Calculated properties

α-bismuth(III) fluoride; PET-OMAD-S (machine-learned potential) (remark: without LO-TO splitting); top optical phonon: 345 cm⁻¹
LaTaO₄ (lanthanum orthotantalate) (P-4m2, no. 115); HSE06@PBE; computed band gap: 3.89 eV
GeSi9 (Cm); GGA-PBEsol; volume: 20.3 Å³ per atom
Ti2RuAl (P4/mmm); MACE-MPA-0 (machine-learned potential) (remark: without LO-TO splitting); top optical phonon: 341 cm⁻¹
SnGeSi₂O₈ (Cmm2, no. 35); GGA-PBEsol; volume: 9.2 Å³ per atom
MgAl₂CGe (P3m1, no. 156), +1.2% [0001] uniaxial strain; r²SCAN; lattice constant a: 3.739 Å; lattice constant c: 6.371 Å; density: 3.507 g/cm³; mean distance to the nearest neighbour: 2.280 Å; shortest distance from Mg to its first shell of neighbours: 2.695 Å; longest distance from Mg to its first shell of neighbours: 2.953 Å
IrCo2Ni (Pmm2); GGA-PBE; volume: 12.0 Å³ per atom
BaFe₂HfO₆ (P4/mmm, no. 123); DFT-LDA; density of states within about 0.2 eV of the Fermi level: 0.523 states/eV per atom; spin polarisation near the Fermi level: -50.75 %; largest spin moment on one atom: 1.689 μB
TiGeO₄ (F-43m, no. 216), under 4.5 GPa; r²SCAN; lattice constant a: 8.057 Å; density: 2.343 g/cm³; shortest distance from Ti to its first shell of neighbours: 1.776 Å; longest distance from Ti to its first shell of neighbours: 1.776 Å; change in volume: -3.817 %
CuNbO3 (R-3c); LDA (VWN); mean electron mass: 0.51 electron masses
DyZnTl (P63/mmc); r2SCAN+D3(BJ)-ATM; computed band gap: 0.00 eV
YHf₂Zr (P-6m2, no. 187); PET-MAD-S 1.6 (machine-learned potential); elastic constant C44: 39.21 GPa; Poisson's ratio (Hill average): 0.241; longitudinal speed of sound in a polycrystal: 3.787 km/s; transverse speed of sound in a polycrystal: 2.211 km/s; elastic Debye temperature: 250.9 K
ordered AlSb₀.₆As₀.₄ (I-4m2, no. 119); GGA-PBE; volume: 27.4 Å³ per atom
Pb3SSeTe (I4mm); GGA-PBEsol; energy of formation: -0.44 eV per atom
ZrSi₂O₆ (C222, no. 21), under 4 GPa; HSE03; computed smallest direct gap: 6.720 eV
LaPd₅ (P6/mmm, no. 191), -1.5% equibiaxial strain in (0001); r²SCAN; density of states within about 0.2 eV of the Fermi level: 0.735 states/eV per atom; energy relative to the unstrained cell: 6.264 meV/atom; mean in-plane stress, positive in tension: -3.874 GPa